We ran WC on Ti3MnFe2 (P4/mmm) (remark: doubtful: it includes the strain energy of another functional's geometry) and found that its E_f is -0.42 eV/atom. We ran PBEsol on MgTiTa (P4/nmm) and found that its mean density of states in a window of roughly ±0.2 eV centred on E_F is 0.938 states/eV per atom, its shear modulus (VRH average) is 46.32 GPa, its Young's modulus E in the Hill approximation is 117.2 GPa, its C11 is 152.5 GPa, its C12 is 60.56 GPa and its C13 is 65.66 GPa. We ran PBEsol on Sr4Sn2TeSe5 (C2/m) and found that its E_f is -1.43 eV/atom. When Hf4Si2CN (P-3m1) is calculated with PET-MAD-S 1.6 (machine-learned potential), the C44 is 132.2 GPa, the Poisson's ratio (Voigt–Reuss–Hill average) is 0.244, the polycrystalline longitudinal elastic wave velocity v_l is 4.910 km/s, the S-wave velocity of the polycrystalline material is 2.856 km/s and the Debye characteristic temperature from elastic data is 380.7 K. When ordered MgZn0.5Cd0.5SnO4 (Imm2) is calculated with SevenNet-l3i5 (machine-learned potential), the bulk modulus K is 129 GPa. When Sc4NSe3 (Cmmm) is calculated with MACE-MPA-0 (machine-learned potential), the E_f is -1.63 eV/atom. We ran HSE06 on CaYTiPt2 (I-4m2) (same cell size and shape as CaScTiPt2) and found that its mean density of states in a window of roughly ±0.2 eV centred on E_F is 0.653 states/eV per atom. We ran HSE06 on BeCu2SnSeS3 (P1) (at 10 GPa) and found that its theoretical direct gap E_g,dir is 1.955 eV. We ran r2SCAN on BaCa2Zn3O3S3 (R3) and found that its electron effective mass m* is 0.27 m0. We ran PBEsol+SOC on LaBiRuAlO6 (R3) (under an applied pressure of 3 GPa) and found that its magnetization M is 0.10 μB per atom. When ScRhCuSi (F-43m) is calculated with PET-OMAD-S (machine-learned potential), the V/N is 14.0 Å³ per atom. When ScAgZnAl (F-43m) is calculated with rSCAN, the V/N is 16.9 Å³ per atom. We ran LDA on Sc2Se3 (P21/m) and found that its softest optical mode frequency at q = 0 (negative if unstable) is 65.99 1/cm. When In2AlN3 (I-4m2) is calculated with PBEsol on HSE06 bands with spin–orbit coupling, the basal-plane hole mobility at 300 K is 80.89 cm² V⁻¹ s⁻¹, the 300 K hole mobility along the crystallographic c axis is 73.59 cm² V⁻¹ s⁻¹, the mean μ_p within the strained plane at T = 300 K is 80.89 cm² V⁻¹ s⁻¹ and the μ_p normal to the strained plane at 300 K is 73.59 cm² V⁻¹ s⁻¹. We ran PBEsol on AgInSe2 (R-3m) (uniaxial strain ∥ [1-100]: +1.5%) and found that its mean density of states in a window of roughly ±0.2 eV centred on E_F is 0.369 states/eV per atom, its average Fermi velocity is 4.674 10⁵ m/s, its E(ε) − E(0) is 1.002 meV/atom and its stress along the uniaxial loading direction (positive for tension) is 1.032 GPa. We ran PBEsol on Ti3C (Immm) and found that its V/N is 14.2 Å³ per atom.